Calculated properties

| compound | symmetry | system | method | result |
|---|---|---|---|---|
| indium phosphide (InP) | - | Sn dopant on a P site (Sn_P) | r2SCAN+rVV10 | minimum Sn–In interatomic distance in charge state 0 2.66 angstrom; Sn off-site displacement, q = 0 0.03 angstrom; minimum Sn–In interatomic distance in charge state -1 2.67 angstrom; Sn off-site displacement, q = -1 0.03 angstrom |
| gamma-indium monoselenide | R3m | Sn dopant on a Se site (Sn_Se), Wyckoff 3a site, 3-fold coordinated by In, mean neighbour distance 2.65 Å | r2SCAN+rVV10 | minimum Sn–In interatomic distance in charge state -1 2.76 angstrom; Sn off-site displacement, q = -1 0.47 angstrom; minimum Sn–In interatomic distance in charge state -2 2.78 angstrom; Sn off-site displacement, q = -2 0.66 angstrom |